{"compound": "Mg3Si9B36C", "space_group": "R3m", "method": "r²SCAN", "remark": "signs depend on the cell's orientation", "piezoelectric stress coefficient (e15) [C/m²]": -0.27, "piezoelectric stress coefficient (e22) [C/m²]": -0.06, "piezoelectric stress coefficient (e31) [C/m²]": -0.06, "piezoelectric stress coefficient (e33) [C/m²]": -1.05}
{"compound": "ordered W0.75Mo0.25Se1.5S0.5", "space_group": "P3m1", "system": "at 300 K", "method": "r2SCAN+rVV10", "frequency below which heat is carried in 100 nm grains (50%) [cm-1]": 91, "frequency below which heat is carried in 100 nm grains (90%) [cm-1]": 136}
{"compound": "Ga2ZnTe2S2", "space_group": "P1", "method": "r²SCAN", "remark": "signs depend on the cell's orientation", "second-harmonic coefficient (d11) [pm/V]": -6.30, "second-harmonic coefficient (d16) [pm/V]": 3.59, "second-harmonic coefficient (d31) [pm/V]": -1.55, "second-harmonic coefficient (d13) [pm/V]": -0.44}
{"compound": "Rh2O3(II)-type In2O3", "system": "electron transport", "method": "r2SCAN+SOC", "Seebeck coefficient at 900 K (doping 1e+18 per cm³) [μV/K]": -418, "Seebeck coefficient at 900 K (doping 1e+19 per cm³) [μV/K]": -227, "Seebeck coefficient at 900 K (doping 1e+20 per cm³) [μV/K]": -81}